an O vacancy near the interface of amorphous SiO2 on amorphous InGaZnO4 (model 2), 0.5 Å into the amorphous InGaZnO4 from interface 2 | r²SCAN (remark: one site in one model; a metastable level in HSE06; the glass itself may hold the carrier; the same calculation in HSE06 missed its lab check) | +1/0 trap level above the valence band edge of amorphous InGaZnO4: 1.12 eV